Computed values

Compound	Case	Theory	Remark	Wavenumber of the rigid-layer shear mode [cm-1]
an antiparallel bilayer of CdI2-type ZnCl2 on PtS2 in AbC AcB stacking	sites lettered from the bottom, anions in capitals, strained to a common lattice	r2SCAN+rVV10	not checked against measurements; rough, as the fitted sliding curve is poor	17.1